First-principles data

PW91 gives the (10-10) surface of Rb2SnF6 in P-3m1 (10.7 Å film) an electron affinity of 2.42 eV.